Crystal	Symmetry	System	Theory	Remark	Result
the Σ9 (771)/(-5-57)[1-10] asymmetric tilt grain boundary in fcc Cu	-	-	PBEsol + Landauer transport	the same calculation in r2SCAN missed its lab check; a lower structure may exist; may depend on the cell's size	RA 0.207 fΩ m²; R̄ (incident from (771) grain) 21.1 %; R̄ (incident from (-5-57) grain) 17.2 %; conductance per area from the Landauer formula 0.9239 ×10¹⁵ S/m²
N(CH<sub>3</sub>)<sub>2</sub> detachment on Al/Sc-terminated Al<sub>3</sub>Sc(111) (Al(N(CH<sub>3</sub>)<sub>2</sub>)(acac) → Al(acac) + N(CH<sub>3</sub>)<sub>2</sub>, all species adsorbed)	-	acac: acetylacetonate	rev-vdW-DF2	this method missed its lab check	reaction barrier measured from the adsorbed reactant 1.05 eV
amorphous 3:1:1 indium-gallium-zinc oxide	-	O atom (bonded to 4 In; 2.91 Å from the defect) at an O vacancy holding one H (charge +1; as H on metal; the missing O was bonded to 1 In and 3 Zn; nearest metals Zn at 2.0 Å, Zn at 2.1 Å, Zn at 2.4 Å, In at 2.5 Å and In at 3.0 Å)	DFT-r2SCAN	not checked against measurements; a learned potential made the glass; without the cell's charged background, about 0.2 eV higher per unit of positive charge; with the core hole its sign may differ	O 1s BE shift (initial state only) vs. mean O BE of the defect-free film 0.54 eV; initial-state O 1s core-level binding energy shift relative to the same atom in the defect-free structure 0.04 eV
Ru(0001) with one hcp-bound O atom per four top-layer Ru atoms (2×2 periodicity)	-	surface Ru atom (bonded to 9 Ru, and to O and C of the adsorbate; 1.2 Å below the adsorbate-free surface's top heavy atom; one of 3 alike) beside intact adsorbed W(CO)6, adsorbed at an areal density of 0.99/nm²	r2SCAN on r2SCAN+rVV10 geometries	at best metastable, as a reacted form is lower	ground-state QTAIM charge of Ru 0.20 e; Bader atomic charge q(Ru) in the core-hole final state, hole charge counted -0.12 e
ScSi	Cmcm, orthorhombic	(110) slab, outer planes as cut: Sc/Si/Si/Sc at depths of 0.0/1.0/1.6/2.7 Å, axes: 4.0 × 9.9 × 3.7 Å	rev-vdW-DF2	not checked against measurements	work function φ 2.89 eV
gaseous GeMeF3	-	name: trifluoro(methyl)germane	B2GP-PLYP-D3(BJ)//ωB97X-D3(BJ)	not checked against measurements	first vertical ionization energy 13.16 eV; adiabatic ionization energy 11.94 eV; electron affinity E(optimized neutral) − E(optimized anion) 0.34 eV; VDE of the anion 2.68 eV
NiAl	Pm-3m, cubic	relaxed [111] tensile loading at a fixed hydrostatic pressure of −2 GPa, stress and strain measured from equilibrium at that pressure	RPBE	not checked against measurements; in r2SCAN an instability sets in before the peak	ideal tensile strength (first maximum of the true stress) 18.7 GPa; nominal tensile strain at the stress maximum 25 %
OH-terminated amorphous SiO<sub>2</sub> (4.1 OH nm⁻²)	-	reaction O-H* + TaCl5 → O-TaCl4* + HCl at a full inhibitor layer of (dimethylamino)trimethylsilane (bound by SiMe3(NMe2) + H* → SiC3H9* + C2H7N; 2.8 per nm²), surface cell area 1.45 nm²	optB88-vdW//r2SCAN+rVV10	not checked against measurements; one patch of a glass that a learned potential made; the slab has a lower form	apparent activation energy relative to the separated reactants 1.46 eV; barrier height measured from the adsorbed state 2.19 eV; TS energy on the inhibited surface relative to that on the uninhibited surface, each at its best site 1.94 eV; reaction energy with the products still adsorbed, referenced to the separated reactants 0.21 eV; reaction energy including product desorption, relative to the separated reactants 0.46 eV
CH<sub>3</sub>C(CH<sub>3</sub>)NCCH<sub>3</sub>* on Si-terminated CoSi<sub>2</sub>(111)	-	-	rev-vdW-DF2	-	smallest bond length between C of the adsorbate and Si of the surface 1.93 Å; smallest bond length between C of the adsorbate and Co of the surface 2.04 Å; smallest bond length between N of the adsorbate and Si of the surface 1.92 Å; maximum C–C bond distance in the adsorbate 1.52 Å; longest carbon-nitrogen bond length in the adsorbate 1.46 Å
single Ru atom on freestanding monolayer h-BN with one B vacancy	-	adsorption site, 71-atom periodic sheet	HSE06+rVV10 on r2SCAN+rVV10 geometries	-	HOMO level, with the atom-side vacuum level as zero -5.24 eV; E<sub>LUMO</sub> vs. vacuum level on the side with the atom -3.02 eV
single gas-phase pair of neutral Se and Rb atoms	-	spin treatment: unrestricted, state: lowest found	scalar-relativistic r2SCAN	-	net number of unpaired spins at a separation of 1.3 Å 1; net number of unpaired spins at a separation of 1.4 Å 1; net number of unpaired spins at a separation of 1.5 Å 1; net number of unpaired spins at a separation of 1.6 Å 1; net number of unpaired spins at a separation of 1.8 Å 1; net number of unpaired spins at a separation of 2 Å 1
bixbyite In2O3	Ia-3	vacancy of In next to a vacancy of O, charge -1, on the In site with 6 O at 2.13 to 2.23 Å, atom: O with 3 In at 2.05 to 2.10 Å, 2.5 Å from the defect	DFT-r2SCAN	-	O Bader charge q (ground state) -1.26 e; O Bader charge variation ΔQ with respect to the perfect lattice 0.03 e
amorphous form of InGaZnO<sub>4</sub>	-	In atom (bonded to 6 O; 3.88 Å from the defect) at interstitial H (charge +1; as a hydroxyl; nearest metals Zn at 2.3 Å, In at 2.5 Å, Zn at 2.6 Å, Ga at 2.6 Å and Zn at 2.8 Å)	LAK on r2SCAN geometries	such values missed their lab check, which had only other elements; a learned potential made the glass	¹¹⁵In NMR quadrupolar coupling parameter C_Q -180 MHz
isolated slab with 3 metal-atom layers built from bulk P42/nmc ZrO<sub>2</sub> in the (101) orientation	-	indexed with a = 3.6 Å, b = 3.6 Å, c = 5.2 Å, coverage of 4 H<sub>2</sub>O per 45 Å² on each surface	HSE06 on r2SCAN+rVV10 geometries	not checked against measurements; sensitive to the arrangement of H	magnitude of the vacuum-level step across the film 0.01 eV; change in ionization potential relative to the bare film (from the bulk VBM, averaged over both surfaces) -1.66 eV
the gas-phase dissociative ionization e⁻ + GeClI2 → GeClI + I⁺ + 2 e⁻	-	-	ωB97M-V//ωB97X-D3(BJ)	not checked against measurements	minimum energy thermochemically required for the reaction at 0 K 11.14 eV
B in an interstitial site at the commensurate Al<sub>3</sub>Sc(111)/TaN(0001) interface, TaN in the WC-type structure with Ta termination	-	1 solute per 0.87 nm², 1:4 surface unit cell match, twist angle 0°, TaN strain -1.6% and -1.6%	DFT-r2SCAN	this method missed its lab check; an idealized interface, with no sites tried inside the TaN; the host has moments that may be an artifact; the conductor would break within itself first	Rice-Wang strengthening energy per solute atom (positive = strengthening, negative = embrittling), solute remaining on the TaN surface -0.54 eV; change in ideal work of separation per unit area on solute segregation, solute remaining on the TaN surface -0.10 J/m^2